Relaxed structures from a DFT study of the reaction MoCl5 → MoCl4* + Cl* (dissociative adsorption) on bare Pd(111)

They can include metastable forms and reference structures, such as a clean host or a free molecule. Learned potentials proposed many of the starting structures, and made any amorphous part.

A slab (Cl5MoPd64, net moment 25 μB), relaxed in r2SCAN+rVV10 with the first 32 atoms held:
70
Lattice="11.0037 0 0 -5.5019 9.5295 0 0 0 25" pbc="T T F"
Pd 0 1.589 6
Pd 2.751 1.589 6
Pd 5.503 1.589 6
Pd 8.254 1.589 6
Pd -1.375 3.971 6
Pd 1.375 3.971 6
Pd 4.127 3.971 6
Pd 6.878 3.971 6
Pd -2.751 6.354 6
Pd 0 6.354 6
Pd 2.751 6.354 6
Pd 5.503 6.354 6
Pd -4.127 8.736 6
Pd -1.376 8.736 6
Pd 1.375 8.736 6
Pd 4.127 8.736 6
Pd 1.375 0.794 8.246
Pd 4.127 0.794 8.246
Pd 6.878 0.794 8.246
Pd 9.629 0.794 8.246
Pd 0 3.177 8.246
Pd 2.751 3.177 8.246
Pd 5.503 3.177 8.246
Pd 8.254 3.177 8.246
Pd -1.375 5.559 8.246
Pd 1.375 5.559 8.246
Pd 4.127 5.559 8.246
Pd 6.878 5.559 8.246
Pd -2.751 7.942 8.246
Pd 0 7.942 8.246
Pd 2.751 7.942 8.246
Pd 5.503 7.942 8.246
Pd 1.371 2.386 10.467
Pd 4.135 2.386 10.465
Pd 6.895 2.378 10.493
Pd 9.617 2.377 10.491
Pd -2.748 4.765 10.467
Pd -0.002 4.78 10.499
Pd 2.752 4.759 10.47
Pd 5.509 4.783 10.504
Pd -4.128 7.149 10.473
Pd -1.371 7.149 10.471
Pd 1.382 7.141 10.472
Pd 4.122 7.139 10.475
Pd -2.749 9.518 10.491
Pd 0.007 9.525 10.476
Pd 2.751 9.524 10.479
Pd 5.497 9.524 10.478
Pd 0.021 1.601 12.719
Pd 2.754 1.585 12.719
Pd 5.49 1.603 12.716
Pd 1.374 3.933 12.738
Pd 4.138 3.931 12.732
Pd -1.377 3.963 12.729
Pd 6.887 3.962 12.728
Pd -2.746 6.344 12.712
Pd 2.759 6.318 12.733
Pd -4.105 8.753 12.739
Pd -1.388 8.754 12.744
Pd 1.404 8.755 12.729
Pd 4.11 8.752 12.735
Pd 8.261 1.608 12.804
Pd -0.031 6.318 12.756
Pd 5.542 6.323 12.769
Cl 5.214 7.745 14.886
Cl 0.276 7.843 14.864
Mo 2.751 7.926 14.852
Cl 2.696 5.481 15.011
Cl 8.29 0.846 15.05
Cl 2.741 7.953 17.159

A slab (Cl5MoPd64, net moment 25 μB), relaxed in r2SCAN+rVV10 with the first 32 atoms held:
70
Lattice="11.0037 0 0 -5.5019 9.5295 0 0 0 25" pbc="T T F"
Pd 0 1.589 6
Pd 2.751 1.589 6
Pd 5.503 1.589 6
Pd 8.254 1.589 6
Pd -1.375 3.971 6
Pd 1.375 3.971 6
Pd 4.127 3.971 6
Pd 6.878 3.971 6
Pd -2.751 6.354 6
Pd 0 6.354 6
Pd 2.751 6.354 6
Pd 5.503 6.354 6
Pd -4.127 8.736 6
Pd -1.376 8.736 6
Pd 1.375 8.736 6
Pd 4.127 8.736 6
Pd 1.375 0.794 8.246
Pd 4.127 0.794 8.246
Pd 6.878 0.794 8.246
Pd 9.629 0.794 8.246
Pd 0 3.177 8.246
Pd 2.751 3.177 8.246
Pd 5.503 3.177 8.246
Pd 8.254 3.177 8.246
Pd -1.375 5.559 8.246
Pd 1.375 5.559 8.246
Pd 4.127 5.559 8.246
Pd 6.878 5.559 8.246
Pd -2.751 7.942 8.246
Pd 0 7.942 8.246
Pd 2.751 7.942 8.246
Pd 5.503 7.942 8.246
Pd 5.503 0.018 10.497
Pd 1.373 2.379 10.469
Pd 4.121 2.387 10.472
Pd 6.864 2.383 10.495
Pd 9.622 2.379 10.473
Pd -0.008 4.755 10.478
Pd 2.753 4.755 10.472
Pd 5.517 4.774 10.494
Pd 8.25 4.757 10.473
Pd -1.372 7.148 10.457
Pd 1.392 7.137 10.496
Pd 4.12 7.133 10.494
Pd 6.871 7.147 10.473
Pd -2.762 9.525 10.478
Pd 2.751 9.528 10.466
Pd 5.498 9.523 10.473
Pd -0.007 1.581 12.715
Pd 2.722 1.573 12.726
Pd 8.255 1.553 12.718
Pd 1.352 3.947 12.726
Pd -1.362 3.965 12.744
Pd 4.125 3.963 12.732
Pd -2.721 6.367 12.704
Pd -0.017 6.353 12.719
Pd -4.122 8.744 12.745
Pd -1.381 8.716 12.72
Pd 1.365 8.723 12.724
Pd 4.102 8.749 12.72
Pd 5.463 1.552 12.791
Pd 6.879 3.951 12.772
Pd 2.705 6.33 12.789
Pd 5.491 6.357 12.77
Mo 5.395 4.7 14.885
Cl 4.896 2.287 15.012
Cl 7.765 4.11 15.027
Cl 3.048 5.459 15.008
Cl 6.051 7.052 15.029
Cl 5.307 4.653 17.188

A slab (Cl5MoPd64, net moment 26.3 μB), relaxed in r2SCAN+rVV10 with the first 32 atoms held:
70
Lattice="11.0037 0 0 -5.5019 9.5295 0 0 0 25" pbc="T T F"
Pd 0 1.589 6
Pd 2.751 1.589 6
Pd 5.503 1.589 6
Pd 8.254 1.589 6
Pd -1.375 3.971 6
Pd 1.375 3.971 6
Pd 4.127 3.971 6
Pd 6.878 3.971 6
Pd -2.751 6.354 6
Pd 0 6.354 6
Pd 2.751 6.354 6
Pd 5.503 6.354 6
Pd -4.127 8.736 6
Pd -1.376 8.736 6
Pd 1.375 8.736 6
Pd 4.127 8.736 6
Pd 1.375 0.794 8.246
Pd 4.127 0.794 8.246
Pd 6.878 0.794 8.246
Pd 9.629 0.794 8.246
Pd 0 3.177 8.246
Pd 2.751 3.177 8.246
Pd 5.503 3.177 8.246
Pd 8.254 3.177 8.246
Pd -1.375 5.559 8.246
Pd 1.375 5.559 8.246
Pd 4.127 5.559 8.246
Pd 6.878 5.559 8.246
Pd -2.751 7.942 8.246
Pd 0 7.942 8.246
Pd 2.751 7.942 8.246
Pd 5.503 7.942 8.246
Pd 2.752 0 10.465
Pd 5.509 0.002 10.479
Pd 11 0.001 10.481
Pd 1.374 2.397 10.5
Pd 4.131 2.398 10.5
Pd 6.883 2.378 10.466
Pd 9.627 2.377 10.466
Pd -2.749 4.764 10.463
Pd 0.008 4.765 10.47
Pd 2.753 4.753 10.452
Pd 5.498 4.765 10.471
Pd -1.362 7.138 10.498
Pd 6.866 7.138 10.498
Pd 1.367 7.164 10.471
Pd 4.137 7.164 10.47
Pd 2.753 9.513 10.518
Pd 2.755 6.321 12.629
Pd 0.005 1.584 12.726
Pd 2.754 1.577 12.73
Pd 5.503 1.584 12.724
Pd 8.258 1.609 12.725
Pd -1.391 3.956 12.709
Pd 6.9 3.955 12.708
Pd -2.746 6.356 12.724
Pd -4.098 8.748 12.724
Pd -1.395 8.748 12.723
Pd 1.368 3.937 12.772
Pd 4.141 3.938 12.772
Pd -0.046 6.345 12.751
Pd 5.559 6.344 12.751
Pd 1.362 8.744 12.807
Pd 4.149 8.741 12.811
Cl 0.964 5.441 14.827
Cl 4.567 5.428 14.828
Mo 2.772 7.22 14.982
Cl 1.065 8.891 15.177
Cl 4.482 8.885 15.179
Cl 2.767 6.764 17.233

A slab (Cl5MoPd64, net moment 25 μB), relaxed in r2SCAN+rVV10 with the first 32 atoms held:
70
Lattice="11.0037 0 0 -5.5019 9.5295 0 0 0 25" pbc="T T F"
Pd 0 1.588 6
Pd 2.751 1.588 6
Pd 5.502 1.588 6
Pd 8.254 1.588 6
Pd -1.376 3.971 6
Pd 1.376 3.971 6
Pd 4.127 3.971 6
Pd 6.878 3.971 6
Pd -2.751 6.354 6
Pd 0 6.354 6
Pd 2.751 6.354 6
Pd 5.502 6.354 6
Pd -4.127 8.736 6
Pd -1.376 8.736 6
Pd 1.376 8.736 6
Pd 4.127 8.736 6
Pd 1.376 0.794 8.246
Pd 4.127 0.794 8.246
Pd 6.878 0.794 8.246
Pd 9.629 0.794 8.246
Pd 0 3.177 8.246
Pd 2.751 3.177 8.246
Pd 5.502 3.177 8.246
Pd 8.254 3.177 8.246
Pd -1.376 5.56 8.246
Pd 1.376 5.56 8.246
Pd 4.127 5.56 8.246
Pd 6.878 5.56 8.246
Pd -2.751 7.942 8.246
Pd 0 7.942 8.246
Pd 2.751 7.942 8.246
Pd 5.502 7.942 8.246
Pd 2.759 0.004 10.466
Pd 10.995 0.005 10.49
Pd -1.371 2.384 10.471
Pd 1.376 2.39 10.477
Pd 4.131 2.396 10.492
Pd 6.88 2.381 10.466
Pd -2.737 4.752 10.501
Pd -0.002 4.773 10.473
Pd 2.749 4.766 10.478
Pd 5.493 4.755 10.492
Pd -1.378 7.149 10.47
Pd 1.368 7.146 10.472
Pd 4.121 7.144 10.476
Pd 6.878 7.14 10.466
Pd 0.018 9.525 10.501
Pd 2.753 9.526 10.471
Pd 0.011 1.563 12.74
Pd 2.758 1.565 12.718
Pd 5.502 1.594 12.727
Pd 8.249 1.591 12.712
Pd 1.408 3.979 12.733
Pd 6.874 3.968 12.727
Pd 2.762 6.321 12.729
Pd -2.782 6.364 12.732
Pd -0.024 6.368 12.734
Pd 5.527 6.359 12.717
Pd -4.126 8.736 12.718
Pd 4.154 8.739 12.743
Pd -1.401 8.758 12.734
Pd -1.414 3.953 12.763
Pd 4.15 3.958 12.802
Pd 1.371 8.78 12.762
Cl 0.021 3.504 14.878
Mo 1.375 5.57 14.852
Cl 2.499 7.775 14.872
Cl 3.494 4.341 15.05
Cl -0.739 6.798 15.011
Cl 1.403 5.561 17.158

A slab (Cl5MoPd64, net moment 25.4 μB), relaxed in r2SCAN+rVV10 with the first 32 atoms held:
70
Lattice="11.0037 0 0 -5.5019 9.5295 0 0 0 25" pbc="T T F"
Pd 0 1.589 6
Pd 2.751 1.589 6
Pd 5.503 1.589 6
Pd 8.254 1.589 6
Pd -1.375 3.971 6
Pd 1.375 3.971 6
Pd 4.127 3.971 6
Pd 6.878 3.971 6
Pd -2.751 6.354 6
Pd 0 6.354 6
Pd 2.751 6.354 6
Pd 5.503 6.354 6
Pd -4.127 8.736 6
Pd -1.376 8.736 6
Pd 1.375 8.736 6
Pd 4.127 8.736 6
Pd 1.375 0.794 8.246
Pd 4.127 0.794 8.246
Pd 6.878 0.794 8.246
Pd 9.629 0.794 8.246
Pd 0 3.177 8.246
Pd 2.751 3.177 8.246
Pd 5.503 3.177 8.246
Pd 8.254 3.177 8.246
Pd -1.375 5.559 8.246
Pd 1.375 5.559 8.246
Pd 4.127 5.559 8.246
Pd 6.878 5.559 8.246
Pd -2.751 7.942 8.246
Pd 0 7.942 8.246
Pd 2.751 7.942 8.246
Pd 5.503 7.942 8.246
Pd 2.751 0.013 10.507
Pd 5.472 0.005 10.463
Pd 8.257 0.002 10.451
Pd 1.381 2.385 10.466
Pd 4.144 2.382 10.511
Pd 6.875 2.377 10.476
Pd 9.621 2.383 10.475
Pd -2.75 4.766 10.461
Pd 0.011 4.756 10.506
Pd 2.759 4.778 10.511
Pd 5.488 4.756 10.498
Pd -4.123 7.145 10.461
Pd 1.366 7.116 10.462
Pd 4.121 7.146 10.478
Pd -1.367 7.152 10.491
Pd 5.501 9.521 10.474
Pd 1.402 8.744 12.602
Pd 2.734 1.538 12.738
Pd -0.021 1.572 12.712
Pd 8.271 1.587 12.742
Pd -1.396 3.958 12.727
Pd 1.326 3.975 12.739
Pd 6.911 3.982 12.717
Pd -2.775 6.335 12.72
Pd 5.532 6.372 12.719
Pd -4.145 8.719 12.727
Pd 4.139 8.746 12.739
Pd 5.54 1.611 12.8
Pd 4.199 4.008 12.762
Pd 0.002 6.342 12.802
Pd 2.796 6.369 12.803
Pd -1.382 8.736 12.805
Cl 2.776 3.184 14.552
Mo 0.365 8.138 14.733
Cl 6.449 0.934 15.089
Cl 2.653 7.446 15.104
Cl -0.253 5.911 15.271
Cl -1.858 8.758 15.277

A slab (Cl5MoPd64, net moment 25.4 μB), relaxed in r2SCAN+rVV10 with the first 32 atoms held:
70
Lattice="11.0037 0 0 -5.5019 9.5295 0 0 0 25" pbc="T T F"
Pd 0 1.589 6
Pd 2.751 1.589 6
Pd 5.503 1.589 6
Pd 8.254 1.589 6
Pd -1.375 3.971 6
Pd 1.375 3.971 6
Pd 4.127 3.971 6
Pd 6.878 3.971 6
Pd -2.751 6.354 6
Pd 0 6.354 6
Pd 2.751 6.354 6
Pd 5.503 6.354 6
Pd -4.127 8.736 6
Pd -1.376 8.736 6
Pd 1.375 8.736 6
Pd 4.127 8.736 6
Pd 1.375 0.794 8.246
Pd 4.127 0.794 8.246
Pd 6.878 0.794 8.246
Pd 9.629 0.794 8.246
Pd 0 3.177 8.246
Pd 2.751 3.177 8.246
Pd 5.503 3.177 8.246
Pd 8.254 3.177 8.246
Pd -1.375 5.559 8.246
Pd 1.375 5.559 8.246
Pd 4.127 5.559 8.246
Pd 6.878 5.559 8.246
Pd -2.751 7.942 8.246
Pd 0 7.942 8.246
Pd 2.751 7.942 8.246
Pd 5.503 7.942 8.246
Pd 8.267 0.005 10.443
Pd 2.756 0.013 10.513
Pd 5.474 0.005 10.453
Pd 1.374 2.384 10.466
Pd 4.137 2.385 10.495
Pd 6.882 2.374 10.478
Pd 9.609 2.376 10.502
Pd -2.749 4.768 10.461
Pd 0.004 4.755 10.513
Pd 2.756 4.774 10.509
Pd 5.49 4.754 10.496
Pd -4.121 7.144 10.463
Pd 1.365 7.108 10.457
Pd 4.122 7.142 10.476
Pd -1.366 7.159 10.506
Pd -5.495 9.521 10.468
Pd 1.426 8.736 12.564
Pd 2.73 1.54 12.738
Pd -0.019 1.566 12.716
Pd -1.4 3.951 12.729
Pd 1.32 3.976 12.741
Pd 6.909 3.979 12.715
Pd -2.764 6.336 12.725
Pd 5.543 6.366 12.72
Pd -4.134 8.714 12.727
Pd 4.161 8.735 12.724
Pd 5.511 1.616 12.751
Pd 8.253 1.563 12.811
Pd 4.197 4.008 12.758
Pd 0.009 6.35 12.821
Pd 2.805 6.36 12.803
Pd -1.377 8.737 12.84
Cl 2.771 3.195 14.551
Mo 0.523 8.181 14.72
Cl 6.931 0.923 14.997
Cl 2.711 7.287 15.145
Cl -0.339 6.029 15.255
Cl -1.568 9.065 15.338

A slab (Cl5MoPd64, net moment 25.6 μB), relaxed in r2SCAN+rVV10 with the first 32 atoms held:
70
Lattice="11.0037 0 0 -5.5019 9.5295 0 0 0 25" pbc="T T F"
Pd 0 1.589 6
Pd 2.751 1.589 6
Pd 5.503 1.589 6
Pd 8.254 1.589 6
Pd -1.375 3.971 6
Pd 1.375 3.971 6
Pd 4.127 3.971 6
Pd 6.878 3.971 6
Pd -2.751 6.354 6
Pd 0 6.354 6
Pd 2.751 6.354 6
Pd 5.503 6.354 6
Pd -4.127 8.736 6
Pd -1.376 8.736 6
Pd 1.375 8.736 6
Pd 4.127 8.736 6
Pd 1.375 0.794 8.246
Pd 4.127 0.794 8.246
Pd 6.878 0.794 8.246
Pd 9.629 0.794 8.246
Pd 0 3.177 8.246
Pd 2.751 3.177 8.246
Pd 5.503 3.177 8.246
Pd 8.254 3.177 8.246
Pd -1.375 5.559 8.246
Pd 1.375 5.559 8.246
Pd 4.127 5.559 8.246
Pd 6.878 5.559 8.246
Pd -2.751 7.942 8.246
Pd 0 7.942 8.246
Pd 2.751 7.942 8.246
Pd 5.503 7.942 8.246
Pd 1.402 2.39 10.434
Pd 9.61 2.387 10.439
Pd 2.739 0.006 10.519
Pd 4.12 2.389 10.517
Pd 6.871 2.376 10.463
Pd -2.729 4.76 10.503
Pd -0.01 4.75 10.498
Pd 2.758 4.776 10.468
Pd 5.512 4.768 10.462
Pd -1.371 7.15 10.463
Pd 1.389 7.133 10.502
Pd 6.876 7.14 10.515
Pd 4.127 7.155 10.507
Pd 0 9.522 10.465
Pd 2.757 9.523 10.485
Pd 5.501 9.488 10.478
Pd 0.018 1.637 12.55
Pd 5.518 1.555 12.726
Pd 8.217 1.589 12.716
Pd 4.16 3.913 12.725
Pd 1.388 3.985 12.709
Pd 6.9 3.951 12.712
Pd -2.71 6.331 12.728
Pd -0.021 6.346 12.725
Pd 5.564 6.354 12.738
Pd -1.358 8.717 12.729
Pd 1.345 8.74 12.73
Pd 2.785 1.594 12.815
Pd 2.69 6.38 12.758
Pd -4.11 8.737 12.843
Pd -1.364 3.923 12.851
Pd 4.105 8.77 12.854
Cl 4.111 5.501 14.546
Mo 0.093 0.723 14.733
Cl -1.142 2.805 15.093
Cl 2.1 1.954 15.173
Cl -4.158 8.292 15.264
Cl 3.636 9.097 15.335

A slab (Cl5MoPd64, net moment 24.6 μB), relaxed in r2SCAN+rVV10 with the first 32 atoms held:
70
Lattice="11.0037 0 0 -5.5019 9.5295 0 0 0 25" pbc="T T F"
Pd 0 1.588 6
Pd 2.751 1.588 6
Pd 5.502 1.588 6
Pd 8.254 1.588 6
Pd -1.376 3.971 6
Pd 1.376 3.971 6
Pd 4.127 3.971 6
Pd 6.878 3.971 6
Pd -2.751 6.354 6
Pd 0 6.354 6
Pd 2.751 6.354 6
Pd 5.502 6.354 6
Pd -4.127 8.736 6
Pd -1.376 8.736 6
Pd 1.376 8.736 6
Pd 4.127 8.736 6
Pd 1.376 0.794 8.246
Pd 4.127 0.794 8.246
Pd 6.878 0.794 8.246
Pd 9.629 0.794 8.246
Pd 0 3.177 8.246
Pd 2.751 3.177 8.246
Pd 5.502 3.177 8.246
Pd 8.254 3.177 8.246
Pd -1.376 5.56 8.246
Pd 1.376 5.56 8.246
Pd 4.127 5.56 8.246
Pd 6.878 5.56 8.246
Pd -2.751 7.942 8.246
Pd 0 7.942 8.246
Pd 2.751 7.942 8.246
Pd 5.502 7.942 8.246
Pd 5.52 4.755 10.411
Pd 5.509 0.014 10.509
Pd -1.376 2.384 10.463
Pd 1.371 2.403 10.497
Pd 4.129 2.361 10.451
Pd 6.88 2.38 10.492
Pd -2.746 4.766 10.493
Pd 0.013 4.775 10.531
Pd 2.736 4.775 10.452
Pd -1.383 7.136 10.51
Pd -4.105 7.158 10.451
Pd 1.372 7.151 10.496
Pd 4.111 7.157 10.452
Pd -2.738 9.523 10.487
Pd 2.751 9.516 10.531
Pd 5.484 9.525 10.497
Pd 4.128 3.941 12.596
Pd 5.53 6.369 12.596
Pd -0.002 1.591 12.729
Pd 2.724 1.587 12.712
Pd 8.284 1.598 12.729
Pd -1.366 3.943 12.729
Pd 6.909 3.955 12.749
Pd -4.137 8.763 12.713
Pd 5.489 1.627 12.828
Pd -2.79 6.35 12.829
Pd -0.003 6.292 12.754
Pd 2.822 6.313 12.767
Pd -1.431 8.77 12.754
Pd 1.428 8.772 12.754
Pd 1.398 3.957 12.861
Pd 4.15 8.726 12.86
Cl -0.006 7.945 14.546
Mo 4.633 5.269 14.649
Cl 5.326 2.979 15.09
Cl 2.374 4.602 15.138
Cl 6.962 5.813 15.091
Cl 4.079 7.557 15.138
